DFT results

compound  symmetry  system  method  remark  result  expt.
germanium selenide (GeSe)  -  2D sheet  PBE  -  ionization potential (IP) 4.53 eV  -
lithium manganese silicate (Li2MnSiO4)  Fmm2, orthorhombic  under biaxial strain of -1% in the (100) plane  PBEsol  -  calculated bandgap energy 1.84 eV  -
Cr2CaPAs  I4mm, tetragonal  -  PW91  doubtful: it includes the strain energy of another functional's geometry  enthalpy of formation -0.52 eV/atom  -
tantala (Ta2O5)  I4/mmm, tetragonal  at 5 gigapascals  HSE06@PBE  -  calculated bandgap energy 3.56 eV  Ta2O5 (phase not stated) at ambient pressure: band gap = 4.2 eV (300 K)